Computed values

## spinel Sn3N4 in Fd-3m, Sn vacancy, site 16d at 0.5 0.5 0.5
hybrid DFT (HSE06) results
transition level above valence band (+4/+3): 0.54 eV
transition level below conduction band (+4/+3): 1.09 eV
transition level above valence band (+3/+2): 0.59 eV
transition level below conduction band (+3/+2): 1.05 eV
transition level above valence band (+2/+1): 1.55 eV
transition level below conduction band (+2/+1): 0.09 eV

## Cd₃Mg₂S₄Te in No. 119, S_Te, Δμ at the growth limit of lowest defect ΔHf
r2SCAN+rVV10 with HSE06 band edges results
remark: Its formation energy is below zero at every Fermi level, so either the crystal takes up this defect in bulk, or a competing phase that would limit it isn't listed
formation energy with Fermi level in mid gap: -0.20 eV

## Sc2GeO5 in C2/c, (001) surface, ending in half a plane of O over GeO, Sc, half a plane of O and O
DFT (r2SCAN) results
surface energy: 1.14 J/m²

## molybdenum sulfide selenide in No. 186
r2SCAN+rVV10 results
layer strain when freed: 0.0 %
layer spacing in the crystal: 6.37 Å
shortest contact between layers: 3.66 Å

## Y(SeO3)F in P21/m, (100) surface, ending in F over Se
DFT (r2SCAN) results
surface energy: 0.53 J/m²

## BiCaLaO₆Sr in No. 7, (010) surface plane, outermost layer O, subsurface O and SrO, from the bulk band edges
DFT (r2SCAN) results
ionization energy: 6.24 eV

## PbCl2-type barium bromide chloride in No. 62, (001) surface plane, outermost layer Cl, subsurface Ba, from the bulk band edges
r2SCAN+rVV10 results
electron affinity: 1.24 eV

## Mo₂O₁₁P₂ in No. 62, V_O, 4c position, (x, y, z) = (0.05, 0.25, 0.08)
r2SCAN with HSE06 band edges results
remark: further charges may be stable
emission width at 300 K (electron capture at charge +2): 0.62 eV

## Tb2Ni2In in Cmmm, (010) surface, ending in Tb over Ni
DFT (r2SCAN) results
work function: 2.76 eV

## Sc1.5Zr1.5Fe2Si3 in Cmcm, random alloy
DFT (r2SCAN) results
mean sizes of spin moments in atomic spheres (Zr): 0.07 μB
mean sizes of spin moments in atomic spheres (Fe): 1.96 μB

## TiₓTa₁₋ₓC (x = 0.5) in No. 225, configurationally random alloy
DFT (r2SCAN) results
formation energy: -0.90 eV per atom

## bixbyite scandium oxide, Mn_Sc, crystallographic site 24d, x/a = 0.29, y/b = 0, z/c = 0.25
r2SCAN with HSE06 band edges results
emission width at 300 K (hole capture at charge -1): 0.70 eV